Ge1 Mn1 S4 (space group C2/m, no. 12) was studied in rVV10, where its K0 equals 45 GPa.